Computed values

PtGaSi [P4/nmm] was studied in optB88-vdW, where its near-Fermi-level density of states (DOS, window half-width ≈ 0.4 eV) equals 0.309 states/eV per atom.

Na$_{2}$ZnPH [P2$_{1}$/m] was studied in r²SCAN+rVV10, where its calculated band gap equals 1.82 eV.

Within DFT-r2SCAN, the point defect Ta$_\text{Nb}$ in Nb$_{2}$Mn$_{3}$Ge [P6$_{3}$/mmc] (on 1 of 12 sublattice sites) is found to have a near-Fermi-level density of states (DOS, window half-width ≈ 0.4 eV) of 0.836 states/eV per atom, a spin polarization near E$_{F}$ of 1.85 %, a total spin moment per cell of 27.23 μ_B and a largest atomic spin magnetic moment of 2.244 μ_B.

A freestanding sheet of HfNbSn$_{2}$S$_{8}$ [Pm] (N = 2 layers) was studied in r²SCAN+SOC, where its near-Fermi-level density of states (DOS, window half-width ≈ 0.2 eV) equals 0.352 states/eV per atom.

Zn3HgSSe3 [Pm] was studied in MACE-MPA-0 (machine-learned potential), where its compression modulus equals 54 GPa.

Within DFT (LDA), Hg substituting for In (site 2 of 4) in In4AlP2As3 [Cm] (1 in 12) is found to have a calculated gap between the highest occupied and lowest unoccupied levels of 0.000 eV.

Within DFT-HSE06, a (100)-oriented surface of Cs$_{4}$TeHI [I4mm] (d$_{slab}$ = 11.3 Å) is found to have a calculated smallest direct gap of 2.053 eV.

The neutral point defect Vac$_\text{Ta}$ (site 4 of 4) in Ta$_{4}$WTe$_{10}$ [Cm] (45 atoms per supercell, pure elements as reference) was studied in MACE-MPA-0 (machine-learned potential) (remark: doubtful: it includes the strain energy of another functional's geometry), where its formation enthalpy equals 2.01 eV.

The point defect In$_\text{Sn}$ (site 6 of 7) in Sn$_{7}$GeSi$_{6}$ [R3m] (on 1 of 21 sublattice sites) was studied in DFT-r2SCAN, where its lattice parameter along the a axis equals 4.229 Å, its unit-cell edge length c equals 74.09 Å, its average distance from the impurity site to the 4 nearest atoms equals 2.682 Å and its change in cell volume per atom equals -0.348 %.

Within DFT-r2SCAN, the neutral point defect Vac$_\text{Rh}$ in HfRh$_{2}$Zn [P4/mmm] (32-atom supercell) is found to have a near-Fermi-level density of states (DOS, window half-width ≈ 0.4 eV) of 0.307 states/eV per atom.

The neutral point defect S$_\text{Mo}$ in NbMoS$_{2}$Se$_{2}$ [P-6m2] (24-atom supercell) was studied in vdW-DF-C09, where its near-Fermi-level density of states (DOS, window half-width ≈ 0.4 eV) equals 0.534 states/eV per atom.

Within DFT-r2SCAN, CuAgB$_{2}$S$_{4}$ [I-4] is found to have a compression modulus of 110 GPa.

Within DFT-PBEsol, the (100) surface of Ni5Ga2Si [I4/mmm] (3.6 Å film) is found to have a γ$_{surf}$ of 1.86 J/m^2.

SrV$_{3}$O$_{8}$ [C2/m] was studied in DFT-PBEsol, where its lowest optical-branch frequency at the BZ center (negative for an imaginary mode) equals 38.40 cm⁻¹.

Within r²SCAN-L, the point defect Zr$_\text{Ca}$ in CaCu$_{2}$O$_{3}$ [Pmmn] (on 1 of 8 sublattice sites) is found to have a near-Fermi-level density of states (DOS, window half-width ≈ 0.4 eV) of 0.316 states/eV per atom.

MnFeCu2Te4 [P-42m] was studied in DFT-PBEsol (remark: not the ground state; doubtful: the cell and its end members may not have kept one structure), where its ΔE$_{mix}$ vs. P-43m MnCu$_{3}$Te$_{4}$ and P-43m MnFe$_{3}$Te$_{4}$ equals -2.578 meV/atom.